Simulation summary

crystal; symmetry; case; method; remark; result; experiment
V13W3; Amm2; -; HISS; -; density of states within about 0.4 eV of the Fermi energy 1.089 states/eV per atom; -
Ni3Cu; P4/mmm; (110) surface plane, 7.0 Å thin film; PET-OMat-S (machine-learned potential); -; specific surface energy 2.25 J/m2; -
CsHSe; R3m; V_H^0 defect, supercell size: 36 atoms, reference: pure elements; DFT (PBEsol); -; E_form 1.38 eV; -
Cu2ZnSnSe3Te; Cm; P_Te defect, 1/4 substitution; r2SCAN meta-GGA; -; "a-axis lattice constant 8.166 Å; b 8.086 Å; lattice parameter c 7.072 Å; average distance from the dopant site to its 4 nearest neighbors 2.319 Å; relative change in mean atomic volume -2.296 %"; -
InGa4AsSb4; R3m; (11-20) surface plane, 6.5 Å thin film; HSE06 hybrid DFT; doubtful: it includes the strain energy of another functional's geometry; specific surface energy 0.50 J/m2; -
YbTl3; Pm-3m; -; DFT (PBEsol); doubtful: two programs disagree under PBEsol; enthalpy of formation -0.33 eV/atom; formation enthalpy -0.2841 eV/atom (AuCu3 type, 298 K, DTA)
Y5TiN6; C2/m; (010) surface plane, 15.1 Å thin film; HSE06 hybrid DFT; -; work function Φ 2.77 eV; -
In4Sn4BiSb3; P-43m; -; HSE06 hybrid DFT; doubtful: it includes the strain energy of another functional's geometry; enthalpy of formation 0.17 eV/atom; -
SrRh2Bi2; P21/m; (010) surface plane, 4.7 Å thin film; PET-OMAD-S (machine-learned potential); -; specific surface energy 0.57 J/m2; -
BaMg2P2; I4/mmm; Si_P defect, 1/18 substitution; WC; doubtful; computed width of the largest electronic gap close to E_F 0.273 eV; -
BaSrUNiO6; F-43m; -; HISS; -; "G_H 60.17 GPa; Hill Young's modulus E_H 157.4 GPa; largest single-site spin moment (m_max) 1.732 μB; ν_H 0.308; speed of sound (longitudinal, polycrystalline) 5.428 km s⁻¹; transverse sound velocity v_t of the polycrystalline aggregate 2.857 km s⁻¹"; -
Hf5Co4Zn; P4/mmm; -; PBEsol+DMFT; -; "long-time d-shell moment in the paramagnet (maximum over sites) 0.445 μB; largest equal-time local magnetic moment of any d shell 1.484 μB; effective mass enhancement 1.612"; -